First-principles data

| formula | symmetry | system | method | remark | static dielectric constant |
|---|---|---|---|---|---|
| RbKNa<sub>2</sub>Se<sub>2</sub> | P4mm | - | DFT-PBEsol | - | 9.0 |
| RbNbCl<sub>6</sub> | R-3 | under 8 GPa pressure | GAM | - | 9.2 |
| BaAl<sub>2</sub>SnO<sub>6</sub> | R-3 | - | DFT (r2SCAN) | - | 10.1 |
| KAlTe<sub>2</sub> | I-42d | - | DFT-PBEsol | - | 11.0 |
| Mg<sub>2</sub>HfO<sub>4</sub> | Imma | - | DFT (r2SCAN) | - | 12.1 |
| AgAlS<sub>2</sub> | P-4m2 | under 0.5 GPa pressure | DFT (r2SCAN) | - | 7.5 |
| Mg<sub>2</sub>CuGaSe<sub>4</sub> | I-42m | - | DFT-PBEsol | doubtful | 9.7 |
| Ga3AlP2As2 | P3m1 | +2.4% uniaxial strain along [1-100], other dimensions held | DFT-PBEsol | doubtful | 13.3 |
| InAl<sub>2</sub>N<sub>3</sub> | P3m1 | - | DFT (r2SCAN) | - | 9.5 |
| CaAg<sub>2</sub>SiS<sub>4</sub> | I-42m | - | DFT-PBEsol | - | 9.6 |
| Sc<sub>2</sub>ZnSnO<sub>6</sub> | R3 | - | DFT (r2SCAN) | - | 16.8 |
| Li<sub>2</sub>IBr | I-42d | - | DFT-PBEsol | - | 5.0 |
| SrCa<sub>2</sub>SSe<sub>2</sub> | Immm | under biaxial strain of -2.4% in the (001) plane | DFT-PBEsol | - | 11.7 |
| Ga<sub>2</sub>SeTe<sub>2</sub> | Cc | under biaxial strain of -1% in the (010) plane | DFT (r2SCAN) | - | 11.5 |
| LiScPb<sub>2</sub>O<sub>6</sub> | R3 | +0.8% strain applied along the [11-20] axis | DFT-PBEsol | doubtful | 18.9 |
| Ga<sub>4</sub>AlAs<sub>5</sub> | I-4 | - | DFT-PBEsol | doubtful | 14.8 |
| Si<sub>3</sub>Ge<sub>3</sub>N<sub>8</sub> | R-3m | - | DFT-PBEsol | - | 14.9 |
| FrLuSe<sub>2</sub> | R-3m | - | DFT-PBEsol | - | 13.9 |
| Mg4TaNbN6 | Cm | at 2.5 GPa | DFT-PBEsol | - | 35.9 |
| Na2CaCl4 | Cmmm | - | DFT (r2SCAN) | - | 5.0 |
| BeInAlTeSe<sub>3</sub> | P1 | under 1.5 GPa pressure | DFT-PBEsol | doubtful | 10.7 |
| CsGaH<sub>4</sub> | F-43m | - | GAM | - | 5.5 |
| LiSrBi | P6<sub>3</sub>/mmc | - | DFT-PBEsol | doubtful | 32.7 |
| Cs<sub>3</sub>RhF<sub>6</sub> | R-3 | - | DFT-PBEsol | - | 7.5 |